Within DFT (r2SCAN), Al6Mg9Na8SiP16 in P1 is found to have a r2SCAN-calculated ε_inf of 6.28.

Within DFT (r2SCAN), In4ZnCdSe4S4 in F-43m is found to have a r2SCAN-calculated ε_inf of 7.22.

Within DFT (r2SCAN), a (0001)-oriented surface of Ti2SbTe2 in P63/mmc (slab: large) is found to have an E_ad of F using r²SCAN of 0.35 eV.

CuZnGeO4 in P4122 was studied in hybrid DFT (HSE06), where its magnetization M equals 0.0 μB/atom.

Within DFT (r2SCAN), Sc6C3N10 in R-3m is found to have a D_calc of 3.25 g/cc, a decomposition energy (negative if stable) of 97 meV/atom and a cohesive energy E_c of 6.32 eV per atom.

Within r²SCAN+rVV10, Ge5Te4S in Imm2 is found to have a formation energy of 0.0 eV per atom.

Within DFT (r2SCAN), Sn3V4Ta3C5 in R3m is found to have a Wulff-averaged surface energy of 0.62 J m-2, a surface area fraction of the dominant form on the equilibrium crystal shape of 72 %, an ECS flatness of 4.91, an elongation of the Wulff polyhedron of 1 and a formation energy of a 5 nm nanoparticle of -0.324 eV per atom.

KBaNbS4 in Pnma was studied in an optimally tuned hybrid (PBE-based), where its tuned fraction of short-range exact exchange equals 27.7 % and its mean-square spread of the Wannier orbital chosen for optimal tuning equals 2.28 Å².

Within a learned potential, on a structure that the potential relaxed and DFT didn't, Al8LaBa3 in Pmma is found to have a volume of the MLFF-optimized structure without DFT optimization of 25.78 Å3/atom, an energy of formation ΔE_f from a machine-learned interatomic potential at the geometry optimized with that potential rather than DFT of -0.340 eV per atom and a ML-potential decomposition energy (negative if stable, structure relaxed by the potential and not by DFT) of 28 meV/atom.

CsScO2 in R-3m was studied in DFT (r2SCAN), where its formation energy equals -2.8 eV per atom.

GaHf6CsSi9Te2 in P-4m2 was studied in r²SCAN+rVV10, where its calculated band gap equals 0.0 eV.

Within DFT (r2SCAN), Sc8SrAs4Se6 in P2/m is found to have a D_calc of 4.65 g/cc, a decomposition energy (negative if stable) of 24 meV/atom, a cohesive energy E_c of 5.03 eV per atom and a DOS at E_F of 0.27 per eV per atom.

Within r²SCANh, TlCuMg23Cd7S32 in Cm is found to have a calculated fundamental gap including spin–orbit effects of 1.74 eV, a D_calc of 2.96 g/cc and a decomposition energy (negative if stable) of 33 meV/atom.

Within r²SCAN+rVV10, KMoO3 in Pm-3m (remark: the magnetic order is undecided) is found to have a magnetization M of 0.0 μB/atom.

Within DFT (r2SCAN), W9Si18H in I-4m2 (no spin) is found to have a formation energy of -0.2 eV per atom.

Within HSEsol, TcCd8Hg2MgS12 in P1 is found to have a calculated band gap of 1.2 eV.

ZrIBr2 in C2 was studied in HSE06 with spin-orbit coupling, where its offset of the lowest direct bandgap above the fundamental bandgap (HSE06 hybrid functional with spin–orbit interaction) equals 0.26 eV and its SOC-induced band gap narrowing (HSE06) equals 0.01 eV.

NaPaSb2 in R-3m was studied in r²SCAN+rVV10, where its rigidity modulus equals 19 GPa and its Young modulus equals 48 GPa.

Within r²SCAN+rVV10, Bi3Sb2Br5F10 in C2/m is found to have a formation energy of -2.0 eV per atom.

Within hybrid DFT (HSE06), CaSr5Si2O10 in P21 is found to have a formation energy of -3.0 eV per atom.

A (0001)-oriented surface of Sn2HgNa2F12 in R-3 was studied in r²SCAN+rVV10, where its surface energy σ equals 0.6 J m-2.

A (10-14)-oriented surface of Hf2Sc3B4N3 in P63mc was studied in DFT-PBEsol, where its surface energy σ equals 3.0 J m-2.

TiRaN2 in Cmce was studied in hybrid DFT (HSE06), where its calculated E_g^dir equals 2.55 eV and its calculated fundamental gap including spin–orbit effects equals 2.55 eV.

AuZn4LiSi4F30 in P-1 was studied in hybrid DFT (HSE06), where its calculated fundamental gap including spin–orbit effects equals 2.68 eV.